{"formula": "TiSnSSe3", "sg": "Cm, monoclinic", "case": "freestanding sheet, 1-layer", "xc": "SG4", "near-Fermi-level density of states (DOS, window half-width ≈ 0.2 eV) [states/eV per atom]": 0.239}
{"formula": "RbAgHgSe2", "sg": "C2/m, monoclinic", "case": "(010) face, slab thickness = 6.6 Å", "xc": "LDA", "calculated smallest direct gap [eV]": 1.101}
{"formula": "Hf3Zn2", "sg": "P4/mmm, tetragonal", "case": "(110) face, slab thickness = 9.1 Å", "xc": "HSE06", "near-Fermi-level density of states (DOS, window half-width ≈ 0.2 eV) [states/eV per atom]": 0.672}
{"formula": "CdCa4O5", "sg": "C2/m, monoclinic", "xc": "PBEsol", "volume per atom [Å³ per atom]": 13.5}
{"formula": "Sc4C2SbTe", "sg": "P-6m2, hexagonal", "case": "(11-20) face, slab thickness = 3.4 Å", "xc": "r²SCAN", "surface energy σ [J/m2]": 0.87}
{"formula": "ZrVI6", "sg": "P-31m, trigonal", "xc": "HSE06+D3(BJ)", "remark": "not the ground state", "largest local spin magnetic moment μ_spin [μ_B]": 2.587}
{"formula": "CaMgCu", "sg": "P31m, trigonal", "case": "neutral Vac(Mg) center, 27-site supercell", "xc": "HSE06", "near-Fermi-level density of states (DOS, window half-width ≈ 0.4 eV) [states/eV per atom]": 0.481}
{"formula": "SrNiGa3", "sg": "I4mm, tetragonal", "case": "(100) face, slab thickness = 6.4 Å", "xc": "HSE12s", "work function φ [eV]": 3.62}
{"formula": "ordered Cs0.4Li0.6Br", "sg": "C2/m, monoclinic", "case": "Te(Br) center (4-fold site), 1-in-15 replacement", "xc": "PBEsol", "net spin magnetization integrated over the cell [μ_B]": 1, "largest local spin magnetic moment μ_spin [μ_B]": 0.307}
{"formula": "Hf5TiN6", "sg": "R32, rhombohedral", "case": "neutral B(i) center, 48-site supercell", "xc": "HISS", "near-Fermi-level density of states (DOS, window half-width ≈ 0.4 eV) [states/eV per atom]": 0.211}
{"formula": "Hf2Ru", "sg": "P4/mmm", "case": "(110) surface, 6.8 Å film", "xc": "r²SCAN", "work function φ [eV]": 4.18}
{"formula": "MgPtTe", "sg": "F-43m", "case": "I substituting for Te, 1 in 8", "xc": "PBEsol", "energy of substitution [eV]": 1.18}
{"formula": "W4MoS6Te4", "case": "Br substituting for S (site 2 of 6) in a sheet, 1 in 18", "xc": "HSE06", "remark": "doubtful", "electron affinity (EA) [eV]": 3.56}
{"formula": "Co2NiPt2", "sg": "Amm2, orthorhombic", "xc": "PBEsol", "remark": "doubtful: it relaxed to a cell whose proportions differ from the given one's by over 8%", "volume per atom [Å³ per atom]": 12.5}
{"formula": "La4RhGa3", "sg": "Pmm2, orthorhombic", "case": "Sc(La) center (next to 7 Ga), 1-in-16 replacement", "xc": "PBEsol", "energy of substitution [eV]": 0.23}
{"formula": "Ti4Nb4Si5Ge3", "sg": "Pm", "xc": "HSE06", "near-Fermi-level density of states (DOS, window half-width ≈ 0.4 eV) [states/eV per atom]": 0.382}
{"formula": "SrCo2Ga2", "sg": "I4/mmm, tetragonal", "xc": "r²SCAN", "formation energy [eV atom⁻¹]": -0.14}
{"formula": "WP2", "sg": "C2/m", "case": "Sn substituting for P (8-fold site), 1 in 24", "xc": "PBEsol", "energy of substitution [eV]": 1.75}
{"formula": "Nb3B4", "sg": "C2/m, monoclinic", "case": "Se(B) center (9-fold site), 1-in-20 replacement", "xc": "r²SCAN", "near-Fermi-level density of states (DOS, window half-width ≈ 0.4 eV) [states/eV per atom]": 0.327}
{"formula": "Sc3Ir2Co", "sg": "Cmmm, orthorhombic", "xc": "r²SCAN", "near-Fermi-level density of states (DOS, window half-width ≈ 0.4 eV) [states/eV per atom]": 0.273, "electron spin polarization in an energy window around EF [%]": 18.37, "largest local spin magnetic moment μ_spin [μ_B]": 1.257}
{"formula": "AgIn4AlSe8", "sg": "P-42m, tetragonal", "case": "neutral Vac(Se) center (next to 1 Al and 2 In), 28-atom cell, μi = μi(pure element)", "xc": "HSE06", "remark": "doubtful: it includes the strain energy of another functional's geometry", "E_form [eV]": 2.36}
{"formula": "La2Cu3Ge", "sg": "Fmmm", "case": "neutral Ge-on-Cu antisite (site 2 of 2), 36-atom cell", "xc": "r2SCAN+SOC", "near-Fermi-level density of states (DOS, window half-width ≈ 0.4 eV) [states/eV per atom]": 0.594}
{"formula": "GeSi5C5Sn", "sg": "P3, trigonal", "case": "vanadium substitutional on silicon (site 1 of 3), 1-in-15 replacement", "xc": "r²SCAN", "net spin magnetization integrated over the cell [μ_B]": 1, "largest local spin magnetic moment μ_spin [μ_B]": 0.861}
{"formula": "LaNbO4", "sg": "P2/c, monoclinic", "case": "(010) face, slab thickness = 11.3 Å", "xc": "HSEsol+SOC", "remark": "doubtful: it includes the strain energy of another functional's geometry", "surface energy σ [J/m2]": 1.18}